Computed values

Li2SrSe2 (P-3m1), (11-20) surface, 10.7 Å film by PBEsol -> specific surface energy 0.60 J m-2
tetragonal CaRhPtGa2 (P4/nmm), (100) face, 6.4 Å thick by PBEsol -> specific surface energy 1.33 J m-2
tetragonal Nb2Rh (I4/mcm), (101) face, 4.0 Å thick by r2SCAN -> specific surface energy 2.37 J m-2
tetragonal RbLi2F3 (I4/mmm), (100) face, 3.9 Å thick by r2SCAN+D3(BJ)-ATM -> specific surface energy 0.56 J m-2
tetragonal Al2AsBi (I-42d), (110) face, 8.5 Å thick by r2SCAN -> specific surface energy 0.61 J m-2
tetragonal La2NiAl4Ge2 (I4/mmm), (100) face, 8.5 Å thick by LDA (remark: doubtful: it includes the strain energy of another functional's geometry) -> specific surface energy 1.27 J m-2
orthorhombic ScZrGa4 (Imm2), (010) face, 6.6 Å thick by HSE06 (remark: doubtful: it includes the strain energy of another functional's geometry) -> specific surface energy 1.59 J m-2
tetragonal ZrCo4Ge6 (I-42m), (001) face, 12.8 Å thick by r2SCAN -> specific surface energy 1.26 J m-2